According to r²SCAN+rVV10, H2 adsorbed on bare (111) face of copper (0.88 nm² periodic slab model) has a change in the cell's dipole moment on adsorption (positive if its positive end points outward) of 0.03 e Å, a change in work function on adsorption of -0.04 eV, a zero-point correction to the adsorption energy of 0.02 eV and a harmonic entropy of adsorption (250 °C, 1 bar) of -46 J/(mol K). At the r²SCAN+rVV10 level, H2 adsorbed on amorphous Si3N4 with 4.3 NH2 and 4.3 NH per nm², carrying the product of N-H* + Ru(EtCp)(dmpd) → N-Ru(EtCp)* + Hdmpd (1.16 nm² cell) (remark: includes a rearrangement of the surface; one patch of a glass that a learned potential made; the precursor's own reaction is doubtful; the reference surface relaxed to a lower form; the slab has a lower form) shows a change in the cell's dipole moment on adsorption (positive if its positive end points outward) of 0.22 e Å, a zero-point correction to the adsorption energy of 0.15 eV and a harmonic entropy of adsorption (250 °C, 1 bar) of -122 J/(mol K). According to r²SCAN+rVV10, HfCl4 adsorbed on dried a-SiO2 with strained, exposed Si sites and 1.4 free OH/nm² (1.45 nm² periodic slab model) (remark: one patch of a glass that a learned potential made; the slab has a lower form) has a change in the cell's dipole moment on adsorption (positive if its positive end points outward) of -0.17 e Å and a zero-point correction to the adsorption energy of 0.04 eV. According to r²SCAN+rVV10, dichlorobis(cyclopentadienyl)hafnium adsorbed on bare (110) face of tungsten (1.13 nm² periodic slab model) (remark: the adsorbed molecule has a nearly broken bond) has a change in the cell's dipole moment on adsorption (positive if its positive end points outward) of 0.95 e Å, a change in work function on adsorption of -1.53 eV, a zero-point correction to the adsorption energy of -0.25 eV and a harmonic entropy of adsorption (250 °C, 1 bar) of -209 J/(mol K). According to r²SCAN+rVV10, C6H6 adsorbed on bare (0001) face of ruthenium (1.01 nm² periodic slab model) has a change in the cell's dipole moment on adsorption (positive if its positive end points outward) of 0.56 e Å, a change in work function on adsorption of -1.04 eV, a zero-point correction to the adsorption energy of -0.08 eV and a harmonic entropy of adsorption (250 °C, 1 bar) of -166 J/(mol K). At the r²SCAN+rVV10 level, tricarbonyl(1,3-cyclohexadiene)ruthenium adsorbed on amorphous HfO2 with 6.7×10¹⁴ OH/cm² (1.19 nm² periodic slab model) (remark: one patch of a glass that a learned potential made) shows a change in the cell's dipole moment on adsorption (positive if its positive end points outward) of -0.28 e Å, a zero-point correction to the adsorption energy of 0.02 eV and a harmonic entropy of adsorption (250 °C, 1 bar) of -191 J/(mol K). According to r²SCAN+rVV10, TiCl4 adsorbed on amorphous Al2O3 with 7.2×10¹⁴ OH/cm² (1.11 nm² periodic slab model) (remark: one patch of a glass that a learned potential made; the slab has a lower form) has a change in the cell's dipole moment on adsorption (positive if its positive end points outward) of -0.45 e Å, a zero-point correction to the adsorption energy of 0.05 eV and a harmonic entropy of adsorption (250 °C, 1 bar) of -188 J/(mol K).